First-principles data

| compound | space group | system | method | remark | result |
|---|---|---|---|---|---|
| Ga5PSb4 | Cm, no. 8 | - | r2SCAN meta-GGA | - | harmonic mean of the directional hole effective masses 0.077 m0 |
| Ca2Zn4S5Se | P3m1, no. 156 | - | TASK | - | harmonic mean of the directional hole effective masses 0.559 m0 |
| Sc2GaCu3O6 | C2/m, no. 12 | - | vdW-DF-C09 | doubtful | harmonic mean of the directional hole effective masses 3.324 m0 |
| HgSbO2I | P21/m | - | DFT-LDA | - | harmonic mean of the directional hole effective masses 1.055 m0 |
| CuAl3P2S2 | P-4m2 | - | r2SCAN meta-GGA | - | harmonic mean of the directional hole effective masses 0.815 m0 |
| SrMg5P4 | P-3m1, no. 164 | - | DFT-LDA | - | harmonic mean of the directional hole effective masses 0.304 m0 |
| Na2LiAsSe4 | I-4 | - | DFT (PBEsol) | - | harmonic mean of the directional hole effective masses 0.896 m0 |
| CaAg2SiTe4 | I-42m, no. 121 | - | EV93 | - | harmonic mean of the directional hole effective masses 0.488 m0 |
| MgCdSSe | P3m1, no. 156 | at 1.5 gigapascals | TASK | - | harmonic mean of the directional hole effective masses 0.617 m0 |
| Rb2MgSiS4 | I-42m, no. 121 | - | r2SCAN meta-GGA | - | harmonic mean of the directional hole effective masses 1.678 m0 |
| dicalcium silicate (Ca2SiO4) | Fddd, no. 70 | - | HSE06 hybrid DFT | doubtful | harmonic mean of the directional hole effective masses 1.613 m0 |
| SrPbTi2O6 | Pmm2, no. 25 | - | DFT (PBEsol) | doubtful | harmonic mean of the directional hole effective masses 0.959 m0 |
| LiCuInGaTe4 | I-4, no. 82 | - | r2SCAN meta-GGA | - | harmonic mean of the directional hole effective masses 0.344 m0; frequency of the highest optical mode at Γ in the computed cell 359.5 cm^-1; energy of mixing ΔE_mix (reference states: Cu2InGaTe4 and Li2InGaTe4, both in space group I-4) 10.79 meV per atom |
| K2PbSnAs2 | P3m1, no. 156 | - | TASK | - | harmonic mean of the directional hole effective masses 0.567 m0 |
| MgCd4S5 | Imm2, no. 44 | - | DFT (PBEsol) | - | harmonic mean of the directional hole effective masses 0.381 m0; frequency of the highest optical mode at Γ in the computed cell 342.5 cm^-1 |
| RbScTe2 | R-3m, no. 166 | - | mBJ | - | harmonic mean of the directional hole effective masses 0.377 m0 |